Simulation summary

According to LAK on r2SCAN geometries, an O atom (neighbours Zn at 1.92 Å (which has 4 O), In at 2.06 Å (4 O), In at 2.16 Å (6 O), Zn at 2.22 Å (5 O); 2.39 Å from the defect) at interstitial H (charge 0; as H on metal; nearest metals Zn at 1.7 Å, In at 2.0 Å, Zn at 2.3 Å, In at 2.8 Å and In at 2.9 Å) in amorphous In-Zn oxide (In:Zn = 1:2) (remark: a learned potential made the glass; the structure isn't a minimum in HSE06; this form is never the stable one in HSE06) has a net s spin on the atom (in its PAW sphere) of 0.003 electrons and a net p spin on the atom (in its PAW sphere) of 0.102 electrons. According to HSE06 on r2SCAN geometries, a Ga atom (neighbours O at 1.84, 1.86, 1.90 and 1.92 Å; nearest metal In at 3.04 Å; 5.0 Å from the defect) at an O vacancy (charge +1; the missing O was bonded to 1 In, 1 Ga and 1 Zn; nearest metals In at 2.3 Å, Zn at 2.3 Å, Ga at 2.6 Å, Zn at 3.2 Å and Zn at 3.4 Å) in amorphous InGaZnO4 of low density (5.53 g/cm³) (remark: a learned potential made the glass; it may ionize in a larger cell) has a net s spin on the atom (in its PAW sphere) of 0.004 electrons, a net p spin on the atom (in its PAW sphere) of 0.002 electrons and a net d spin on the atom (in its PAW sphere) of 0.000 electrons. According to DFT-r2SCAN, an O atom (neighbours Zn at 1.87 Å (which has 3 O), In at 2.11 Å (6 O), In at 2.17 Å (6 O); 3.08 Å from the defect) at an O vacancy (charge +1; the missing O was bonded to 1 In, 1 Ga and 1 Zn; nearest metals Zn at 1.7 Å, Ga at 1.9 Å, In at 2.7 Å, Zn at 3.3 Å and Zn at 3.3 Å) in amorphous 5:1:6 indium-gallium-zinc oxide (remark: a learned potential made the glass; it may ionize in a larger cell; this form is never the stable one in HSE06) has a net s spin on the atom (in its PAW sphere) of 0.005 electrons and a net p spin on the atom (in its PAW sphere) of 0.051 electrons. According to HSE06 on r2SCAN geometries, a Zn atom (neighbours O at 1.93, 1.98, 2.04 and 2.09 Å; nearest metal Ga at 2.81 Å; 4.63 Å from the defect) at an O vacancy (charge +1; the missing O was bonded to 2 Ga and 1 Zn; nearest metals Ga at 1.9 Å, Zn at 2.3 Å, Ga at 2.4 Å, Ga at 2.9 Å and Ga at 3.3 Å) in amorphous GaZnO_x (Ga/Zn = 2/1) (remark: a learned potential made the glass; this form is never the stable one in HSE06) has a net s spin on the atom (in its PAW sphere) of 0.002 electrons, a net p spin on the atom (in its PAW sphere) of 0.000 electrons and a net d spin on the atom (in its PAW sphere) of 0.002 electrons. According to HSE06 on r2SCAN geometries, an O atom (neighbours Ga at 1.80 Å (which has 3 O), Ga at 1.80 Å (4 O); 2.93 Å from the defect) at an O vacancy (charge +1; the missing O was bonded to 3 Ga; nearest metals Ga at 1.8 Å, Ga at 1.8 Å, Ga at 2.4 Å, Ga at 3.3 Å and Zn at 3.4 Å) in amorphous 1:2:1 indium-gallium-zinc oxide (remark: a learned potential made the glass; this form is never the stable one in HSE06) has a net s spin on the atom (in its PAW sphere) of 0.006 electrons and a net p spin on the atom (in its PAW sphere) of 0.095 electrons. According to LAK on r2SCAN geometries, an O atom (neighbours In at 2.07 Å (which has 3 O), In at 2.16 Å (6 O), In at 2.28 Å (6 O), In at 2.36 Å (6 O); 3.08 Å from the defect) at an O vacancy (charge +1; the missing O was bonded to 3 In; nearest metals In at 1.8 Å, In at 2.0 Å, In at 2.2 Å, In at 3.6 Å and In at 3.6 Å) in amorphous InZnO_x (In/Zn = 5/1) (remark: a learned potential made the glass; this form is never the stable one in HSE06) has a net s spin on the atom (in its PAW sphere) of 0.003 electrons and a net p spin on the atom (in its PAW sphere) of 0.064 electrons. According to LAK on r2SCAN geometries, an In atom (neighbours O at 2.05, 2.06, 2.19, 2.24 and 2.30 Å; nearest metal Zn at 3.06 Å; 4.37 Å from the defect) at an O vacancy (charge +1; the missing O was bonded to 1 Ga and 2 Zn; nearest metals Ga at 1.8 Å, Zn at 2.0 Å, Zn at 2.3 Å, Zn at 3.1 Å and Zn at 3.1 Å) in amorphous 1:1:4 indium-gallium-zinc oxide (remark: a learned potential made the glass; this form is never the stable one in HSE06) has a net s spin on the atom (in its PAW sphere) of 0.002 electrons, a net p spin on the atom (in its PAW sphere) of 0.002 electrons and a net d spin on the atom (in its PAW sphere) of 0.000 electrons. At the DFT-r2SCAN level, a Zn atom (neighbours O at 1.91, 1.94 and 2.08 Å; nearest metal Zn at 3.00 Å; 1.86 Å from the defect) at an O vacancy (charge +1; the missing O was bonded to 1 In, 1 Ga and 2 Zn; nearest metals Zn at 1.8 Å, Zn at 1.9 Å, Ga at 2.3 Å, In at 2.5 Å and Zn at 2.8 Å) in amorphous 1:3:6 indium-gallium-zinc oxide (remark: a learned potential made the glass; this form is never the stable one in HSE06) shows a net s spin on the atom (in its PAW sphere) of 0.054 electrons, a net p spin on the atom (in its PAW sphere) of 0.049 electrons and a net d spin on the atom (in its PAW sphere) of 0.004 electrons. According to LAK on r2SCAN geometries, an O atom (neighbours Ga at 1.84 Å (which has 3 O), Ga at 1.88 Å (4 O), In at 2.20 Å (5 O); 2.05 Å from the defect) at an O vacancy (charge +1; the missing O was bonded to 1 In and 2 Ga; nearest metals Ga at 1.5 Å, Ga at 2.0 Å, In at 2.5 Å, Ga at 3.3 Å and Ga at 3.6 Å) in amorphous InGaO_x (In/Ga = 1/5) (remark: a learned potential made the glass; this form is never the stable one in HSE06) has a net s spin on the atom (in its PAW sphere) of 0.007 electrons and a net p spin on the atom (in its PAW sphere) of 0.078 electrons. According to LAK on r2SCAN geometries, an O atom (neighbours Zn at 1.97 Å (which has 4 O), Zn at 2.05 Å (4 O), Zn at 2.07 Å (4 O), In at 2.18 Å (3 O); 2.74 Å from the defect) at an O vacancy holding one H (charge 0; as H on metal; the missing O was bonded to 1 In and 2 Zn; nearest metals In at 1.7 Å, Zn at 2.2 Å, Zn at 2.5 Å, Zn at 2.6 Å and Zn at 3.1 Å) in amorphous In-Zn oxide (In:Zn = 1:5) (remark: a learned potential made the glass; this form is never the stable one in HSE06) has a net s spin on the atom (in its PAW sphere) of 0.004 electrons and a net p spin on the atom (in its PAW sphere) of 0.072 electrons. At the LAK on r2SCAN geometries level, a Ga atom (neighbours O at 1.83, 1.88 and 1.90 Å; H at 1.61 Å; nearest metal Zn at 2.86 Å; 1.61 Å from the defect) at an O vacancy holding one H (charge 0; as H on metal; the missing O was bonded to 2 Ga and 2 Zn; nearest metals Ga at 1.8 Å, Ga at 1.8 Å, Zn at 2.3 Å, Zn at 2.3 Å and Zn at 3.5 Å) in amorphous GaZnO_x (Ga/Zn = 1/1) (remark: a learned potential made the glass; this form is never the stable one in HSE06) shows a net s spin on the atom (in its PAW sphere) of -0.002 electrons, a net p spin on the atom (in its PAW sphere) of 0.006 electrons and a net d spin on the atom (in its PAW sphere) of 0.005 electrons. According to DFT-r2SCAN, an In atom (neighbours O at 2.13, 2.17, 2.18, 2.20, 2.21 and 2.58 Å; nearest metal Zn at 2.97 Å; 4.7 Å from the defect) at an O vacancy (charge +1; the missing O was bonded to 1 In and 2 Zn; nearest metals Zn at 1.7 Å, Zn at 1.9 Å, In at 2.1 Å, Zn at 3.4 Å and Zn at 3.5 Å) in amorphous InZnO_x (In/Zn = 1/1) (remark: a learned potential made the glass; this form is never the stable one in HSE06) has a net s spin on the atom (in its PAW sphere) of 0.001 electrons, a net p spin on the atom (in its PAW sphere) of 0.000 electrons and a net d spin on the atom (in its PAW sphere) of 0.000 electrons.